Computed values

Hg7Se6Te [R3m], at 1 GPa by DFT (PBEsol) -> volume 29 Å³ per atom